tetragonal cesium magnesium tin telluride (Cs2MgSnTe4) (#121) was studied in DFT (PBEsol), where its incompressibility equals 17 GPa.